{"compound": "the product complex of the gas-phase protolysis Ru(acac)3 + HCl → Ru(acac)2Cl + Hacac", "system": "doublet; Hacac: acetylacetone (enol), acac: acetylacetonate", "method": "PW6B95-D3(BJ)//ωB97X-D3(BJ)", "remark": "not checked against measurements", "enthalpy at 298 K relative to the separated reactants [kJ/mol]": -39.1}
{"compound": "luzonite-type Ga0.75Al0.25As", "system": "Ag at an interstitial site, an ordered alloy", "method": "DD-RSH-CAM", "remark": "a lower state may be missing; this method missed its lab check", "highest stable charge [e]": 1}
{"compound": "IrF5 adsorbed on Ir(100)", "method": "detailed balance with unit sticking on optB88-vdW//rev-vdW-DF2", "remark": "the same calculation in rev-vdW-DF2 missed its lab check on binding energies", "log10 of the desorption rate constant in s⁻¹ (200 °C)": -25.4, "log10 of the desorption rate constant in s⁻¹ (300 °C)": -17.8, "log10 of the desorption rate constant in s⁻¹ (400 °C)": -12.4}
{"compound": "m-HfO2", "system": "F-Ti pair (F_O–Ti_Hf), on the O site with 3 Hf neighbours at a mean 2.08 Å, net spin 0 μB at charge +1 and 1 μB at charge 0, in a metastable form at charge 0", "method": "DFT (r2SCAN)", "remark": "such barriers missed their lab check, and real ones can be far lower", "Marcus capture barrier (electron capture at charge +1) [eV]": 0.12}
{"compound": "a single Pt adatom on Ru(0001) under 3% of biaxial tension", "method": "r2SCAN+rVV10", "distance to the nearest Ru atom (at the easiest hop's saddle) [Å]": 2.55, "height above the clean surface's outermost atom (at the easiest hop's saddle) [Å]": 2.03, "Bader charge (at the easiest hop's saddle) [e]": -0.42, "magnitude of its Hirshfeld spin moment (at the easiest hop's saddle) [μB]": 0.00}
{"compound": "non-crystalline In-Zn oxide of metal composition In:Zn = 1:3", "system": "O atom (bonded to 3 In and 1 Zn; to 2 In and 2 Zn without the defect; 3.17 Å from the defect) at an O vacancy (charge +2; the missing O was bonded to 3 In and 1 Zn; nearest metals In at 2.0 Å, Zn at 2.3 Å, In at 2.4 Å, In at 2.7 Å and In at 3.5 Å)", "method": "DFT (r2SCAN)", "remark": "not checked against measurements; a learned potential made the glass; includes a lasting rearrangement of the glass; without the cell's charged background, about 0.2 eV higher per unit of positive charge; with the core hole its sign may differ", "initial-state O 1s binding-energy shift (relative to its element's mean in the defect-free film) [eV]": 0.03, "initial-state O 1s binding-energy shift (relative to the same atom without the defect) [eV]": 0.07}
{"compound": "cubic TaC", "space_group": "Fm-3m", "system": "suspended 1.01 nm diameter [100]-oriented nanowire, 32 atoms per repeat, as Ta16C16, 300 K, current along the wire", "method": "RPBE on rescaled r2SCAN geometries", "remark": "not checked against measurements", "ballistic conductance (Fermi level shifted by -0.2 eV) [G₀]": 8.77, "ballistic conductance (Fermi level shifted by -0.1 eV) [G₀]": 9.47, "ballistic conductance (Fermi level shifted by +0.1 eV) [G₀]": 9.98, "ballistic conductance (Fermi level shifted by +0.2 eV) [G₀]": 9.59}
{"compound": "amorphous In-Ga-Zn-O (In:Ga:Zn = 2:1:2)", "system": "O atom (bonded to 2 Ga and 1 Zn; 3.50 Å from the defect) at interstitial H (charge -1; as a hydroxyl; nearest metals Ga at 2.3 Å, Ga at 2.5 Å, Ga at 2.6 Å, Zn at 2.6 Å and In at 2.6 Å)", "method": "DFT (r2SCAN)", "remark": "not checked against measurements; a learned potential made the glass; metals trap two of the electrons, and in HSE06 such forms are almost never as stable as charge +1; includes a lasting rearrangement of the glass; without the cell's charged background, about 0.2 eV higher per unit of positive charge; with the core hole its sign may differ", "initial-state O 1s binding-energy shift (relative to its element's mean in the defect-free film) [eV]": -0.19, "initial-state O 1s binding-energy shift (relative to the same atom without the defect) [eV]": -0.18}
{"compound": "orthorhombic-phase Hf0.5Zr0.5O2 with TiN(111) top and bottom electrodes and 5.6 O atoms added per nm²", "system": "N atom (bonded to 6 Ti at 2.13 to 2.14 Å; 3.0 Å from the defect's centre; 3.5 Å into the electrode from the electrode's outer plane that the polarization points away from) at an N vacancy (1.1 Å into the electrode from the electrode's outer plane that the polarization points towards) in a stack", "method": "LAK ΔSCF on r2SCAN geometries", "remark": "atoms' shifts narrowly missed their lab check; one small model of the interface; the oxide has a head-to-head domain wall", "core-level N 1s binding energy (from the Fermi level, calibrated to one measured line) [eV]": 397.01, "core-level N 1s binding-energy shift (relative to the mean line inside the electrode without the defect) [eV]": 0.11}
{"compound": "non-crystalline In-Zn oxide of metal composition In:Zn = 2:1", "system": "Zn atom (bonded to 4 O; to 5 O without the defect; 2.96 Å from the defect) at interstitial H (charge -1; as H on metal; nearest metals In at 2.0 Å, In at 2.1 Å, In at 2.8 Å, In at 3.0 Å and Zn at 3.0 Å)", "method": "DFT (r2SCAN)", "remark": "not checked against measurements; a learned potential made the glass; usually not the lowest form at this charge; includes a lasting rearrangement of the glass; without the cell's charged background, about 0.2 eV higher per unit of positive charge; with the core hole its sign may differ", "initial-state Zn 1s binding-energy shift (relative to its element's mean in the defect-free film) [eV]": 0.17, "initial-state Zn 1s binding-energy shift (relative to the same atom without the defect) [eV]": 0.20}
{"compound": "hexagonal AlTa2C", "space_group": "P6_3/mmc", "system": "Sn at an interstitial site", "method": "optB86b-vdW on r2SCAN geometries", "remark": "not checked against measurements; it pushes an atom of Al off its site", "solution energy (against bulk Sn) [eV]": 2.69}
{"compound": "beta-Si3N4", "space_group": "P6_3/m", "system": "Mg-Si pair (Mg_Si–Si_N), charge -2, spin 1/2, on the N site with 3 Si at a mean 1.74 Å, about Cs symmetry, nucleus: Si with 2 Si at 2.21 Å and 1 Mg at 2.46 Å, part of the defect and with the most spin", "method": "PBEsol on HSE06 geometries", "remark": "the isotropic part lacks core polarization", "isotropic ²⁹Si hyperfine coupling a [MHz]": -59.1, "axial ²⁹Si hyperfine coupling b (A∥ = a + 2b) [MHz]": -65.3}